Computed values

- Sr6Pd2Cu (C2/m, #12): r2SCAN+rVV10 formation energy -0.22 eV per atom